Within r2SCAN, Zn8Ir2Rh in Immm is found to have a mean atomic volume of 14.1 Å^3/atom.

Within r2SCAN, Mo5W4Nb in P4/mmm is found to have a reflectivity at 450 nm of 56 %, a reflectivity at 550 nm of 54 %, a reflectivity at 633 nm of 58 % and a reflectivity at 650 nm of 59 %.

AgMg in Pnma was studied in r2SCAN, where its reflectivity at 450 nm equals 72 %, its reflectivity at 550 nm equals 67 %, its reflectivity at 633 nm equals 80 % and its reflectivity at 650 nm equals 82 %.

Within r2SCAN, NiMoWB2 in Imm2 is found to have a DOS at EF with SOC of 0.29 per eV per atom.

Within r2SCAN, PtPd2Rh in P4/mmm is found to have a magnetic moment of 0.57 μB/atom.

Ca2IrSb2 in C2/m was studied in r²SCAN+rVV10, where its CIELAB lightness L* equals 69, its a* equals -2, its b* equals -2 and its C* (CIELAB color) equals 3.

Within r²SCAN+U, Ti2ScO5 in Cc is found to have a scandium electric field gradient (Vzz) of -2.60 ×10²¹ V/m², a (Vxx − Vyy)/Vzz at the Sc site of 0.45, a magnitude of CQ(Sc) of 13.8 MHz and a Sc NQR frequency ν_NQR (highest line) of 2.90 MHz.

Ni2Sr3Ge3 in Cmcm was studied in r2SCAN, where its ρλ along the worst axis equals 51.1 ×10⁻¹⁶ Ω m².

PtRhNb6 in Pm-3 was studied in r2SCAN, where its reflectivity at 450 nm equals 66 %, its reflectivity at 550 nm equals 67 %, its reflectivity at 633 nm equals 65 % and its reflectivity at 650 nm equals 66 %.

Within r2SCAN, Cu2Y2B2CN in P4mm is found to have a nitrogen electric field gradient (Vzz) of -2.66 ×10²¹ V/m², a (Vxx − Vyy)/Vzz at the N site of 0.00, a magnitude of CQ(N) of 1.31 MHz and a N NQR frequency ν_NQR (highest line) of 0.984 MHz.

VAlLiF6 in P-31c was studied in r²SCAN+U, where its nearest-neighbour bond length d(Al–F) equals 1.81 Å, its nearest-neighbour bond length d(V–F) equals 2.08 Å and its nearest-neighbour bond length d(Li–F) equals 2.12 Å.

In4Ag5Ba2 in Fmmm was studied in r2SCAN, where its interband part of Im ε(ω) at a photon energy of 3 eV equals 10 and its interband part of Im ε(ω) at a photon energy of 5 eV equals 3.2.

Within r2SCAN, CdTiO3 in Pna21 is found to have a number of 4d electrons per cadmium atom in filled states of 9.9, a centroid of the occupied Cd 4d PDOS (E_VBM = 0) of -6.46 eV, a number of 3d electrons per titanium atom in filled states of 2.0, a centroid of the occupied Ti 3d PDOS (E_VBM = 0) of -3.19 eV, a number of 2p electrons per oxygen atom in filled states of 5.0 and a centroid of the occupied O 2p PDOS (E_VBM = 0) of -2.24 eV.

Pd6Cu5Sn in Cmmm was studied in r2SCAN, where its reflectivity at 450 nm equals 52 %, its reflectivity at 550 nm equals 60 %, its reflectivity at 633 nm equals 64 % and its reflectivity at 650 nm equals 65 %.

Within r2SCAN, Sn8Co7 in P2/m is found to have a magnetization of 0.28 T and a P(EF) of -6 %.

RuPrSi2 in P2_1/m was studied in r2SCAN, where its ρλ along the worst axis equals 28.9 ×10⁻¹⁶ Ω m².

Within r²SCAN + spin-orbit coupling, L21 GaMnIr2 is found to have a MAE density of 5.24 MJ/m³ and a magnetic anisotropy energy (MAE) of 1.8 meV per magnetic atom.

Zn3PtY4 in P4/mmm was studied in r2SCAN, where its width of the hyperbolic region equals 0.00 eV and its absorptive part ε2 of the interband dielectric function averaged from 800 to 2500 nm equals 27.

Within r2SCAN, ordered Mg0.2Zn0.8Pt in P4/mmm is found to have a magnesium electric field gradient (Vzz) of -0.86 ×10²¹ V/m², a (Vxx − Vyy)/Vzz at the Mg site of 0.00, a magnitude of CQ(Mg) of 4.16 MHz and a Mg NQR frequency ν_NQR (highest line) of 1.25 MHz.

Within r2SCAN, ordered Ta0.5Nb1.5Se3 in P6_322 is found to have a mean atomic volume of 20.9 Å^3/atom.

Within r2SCAN, ordered HfVGe0.5Si0.5 in P4mm is found to have a mean atomic volume of 16.1 Å^3/atom.

Within r²SCAN + spin-orbit coupling, AlZnIrTi in F-43m is found to have a r2SCAN+SOC band gap of 0.39 eV.

Within r2SCAN, Na2UNpN4 in P2/m is found to have a maximum sphere-projected spin moment of 2.29 μ_B.

Within r²SCAN+U+rVV10, MnAgCsCl4 in P2_1/m is found to have a mean local plus induced spin moment per Mn atom of 5 μ_B.

Within r2SCAN, Fe2Ni in Cmcm is found to have an elastic stiffness constant C11 of 222 GPa, an elastic stiffness constant C12 of 147 GPa, an elastic stiffness constant C13 of 198 GPa, an elastic stiffness constant C22 of 262 GPa, an elastic stiffness constant C23 of 115 GPa and an elastic stiffness constant C33 of 263 GPa.

VBa2O2F5 in P-1 was studied in r2SCAN, where its K0 equals 48 GPa.

Within HSE06, GaNiSb in F-43m is found to have a calculated energy gap of 0.00 eV.

CrAl6Sr4O16 in I-4m2 was studied in r2SCAN, where its magnitude of CQ(Cr) equals 4.45 MHz and its Cr NQR frequency ν_NQR (highest line) equals 2.23 MHz.

Ag2UO2F4 in C2/m was studied in r2SCAN, where its non-SOC r2SCAN band gap equals 1.75 eV.

Within r2SCAN, Ag2BaSi2 in P4/nmm is found to have an interband part of Im ε(ω) at a photon energy of 3 eV of 9.2 and an interband part of Im ε(ω) at a photon energy of 5 eV of 6.9.

Within r²SCAN+rVV10, Sr5AuAs2O in Cmc21 is found to have a mean atomic volume of 27.4 Å^3/atom.

Within r2SCAN, La2Pt9Al in Cmmm is found to have a real dielectric function ε1(633 nm) of -5.0 and an Im(ε) at 633 nm of 28.